Computed values

| compound | space group | method | crystallographic density D$_{x}$ [g/cm^3] | signed distance to the hull of all other phases (positive above) [meV/atom] | atomisation energy per atom [eV per atom] | DOS(E$_{F}$) [per eV per atom] |
|---|---|---|---|---|---|---|
| hexagonal C$_{2}$LiNbS$_{2}$TaZr | P6$_{3}$mc, no. 186 | r2SCAN | 6.91 | 77 | 6.49 | 0.44 |
| TlHf4Te5 | P-6m2 | r2SCAN+rVV10 | 10.22 | 44 | 4.90 | 0.36 |